orthorhombic MnFe2Co8Ni (space group No. 35), neutral missing Co atom (V_Co) (next to 8 Co, 2 Fe and 2 Mn), supercell of 36 atoms
functional: r2SCAN
density of states within about 0.4 eV of the Fermi energy: 0.809 states/eV per atom
spin polarisation near the Fermi level: -64.95 %
net spin magnetisation per cell: 71.98 μ_B
largest local magnetic moment (spin contribution): 3.613 μ_B